Simulation summary

Cd3ZnSe3Te in Cm, -0.75% [100] uniaxial strain / HSE06 hybrid DFT / calculated band gap Eg 1.35 eV
B2NP in I-42d / GFN1-xTB (tight binding) / mean atomic volume 8.7 Å^3/atom
In2S2Se in I41md / sX-LDA / calculated band gap Eg 2.23 eV
LiNbO3-type ZnGeO3 in R3c / DFT-LDA (remark: doubtful: it includes the strain energy of another functional's geometry) / ΔHf -1.90 eV per atom
MgIrSb in F-43m / PET-OMat-S (machine-learned potential) / ΔHf -0.39 eV per atom
TaIrSi in F-43m, -4.5% strain along [111], no Poisson relaxation / HSE06 hybrid DFT / calculated band gap Eg 1.30 eV
CoAl2 in Fm-3m / HSE06 hybrid DFT / calculated band gap Eg 0.00 eV
ScAsO4 in I4_1/a / HSE06 hybrid DFT / length of lattice vector a 4.797 Å / lattice parameter c 10.73 Å / ρ 4.947 g/cm³ / nearest-neighbor distance averaged over all atoms 1.775 Å